DFT results

With the study of doping limits (r2SCAN+rVV10, against HSE06's band edges), we obtain for ordered ZnSnSb0.5As1.5 [C2] an n-type Fermi-level limit below EC of -0.17 eV, a p-type doping limit above the VBM of -0.35 eV and a lower of the n-type and p-type doping limits of -0.35 eV.
Calculations on Ge1 Na1 O5 Sb1 [C2/c] with the study of doping limits (r2SCAN, against HSE06's band edges) yield an n-type Fermi-level limit below EC of -0.30 eV and a p-type doping limit above the VBM of 1.27 eV.
With the study of doping limits (r2SCAN, against HSE06's band edges), we obtain for Ca2 O4 Zr1 [Pbam] an n-type Fermi-level limit below EC of 0.35 eV and a p-type doping limit above the VBM of 1.56 eV.
Calculations on B4 Mg1 [Pnma] with the study of doping limits (r2SCAN, against HSE06's band edges) yield an n-type Fermi-level limit below EC of 0.14 eV, a p-type doping limit above the VBM of -1.90 eV and a lower of the n-type and p-type doping limits of -1.90 eV.
With the study of doping limits (r2SCAN+rVV10, against HSE06's band edges), we obtain for Br2 F2 Sn1 [C2/c] an n-type Fermi-level limit below EC of 0.05 eV.
With the study of doping limits (r2SCAN, against HSE06's band edges), we obtain for monoclinic Ga2Se3 an n-type Fermi-level limit below EC of 0.011 eV and a p-type doping limit above the VBM of -0.02 eV.
With the study of doping limits (r2SCAN, against HSE06's band edges), we obtain for B3 In1 O6 [C2] an n-type Fermi-level limit below EC of -0.39 eV and a p-type doping limit above the VBM of 0.75 eV.
Calculations on Ga2 Ge1 N4 Zn1 [I-42m] with the study of doping limits (r2SCAN, against HSE06's band edges) yield an n-type Fermi-level limit below EC of 0.28 eV and a p-type doping limit above the VBM of 1.76 eV.
Calculations on Mg1 O2 Sr1 [Pnma] with the study of doping limits (r2SCAN, against HSE06's band edges) yield an n-type Fermi-level limit below EC of -0.06 eV.
With the study of doping limits (r2SCAN+rVV10, against HSE06's band edges), we obtain for As1 In1 Se1 [Pnma] an n-type Fermi-level limit below EC of -0.09 eV and a p-type doping limit above the VBM of -0.11 eV.
Calculations on O8 Sn1 Ti3 [P2] with the study of doping limits (r2SCAN, against HSE06's band edges) yield an n-type Fermi-level limit below EC of 0.06 eV, a p-type doping limit above the VBM of 1.78 eV and a lower of the n-type and p-type doping limits of 0.06 eV.
Calculations on KErTe2 [R-3m] with the study of doping limits (r2SCAN+rVV10, against HSE06's band edges) yield an n-type Fermi-level limit below EC of -0.75 eV, a p-type doping limit above the VBM of -0.49 eV and a lower of the n-type and p-type doping limits of -0.75 eV.